We ran r²SCAN on trigonal HgCdSe2 (P3m1, #156) (cell parameters taken from HgMgSe2) (remark: without LO-TO splitting) and found that its maximum zone-center phonon frequency (no LO-TO splitting) is 196 cm-1.

We ran PBE0@PBE on a sheet of Hf2ZrSe6 and found that its computed energy gap is 1.9 eV.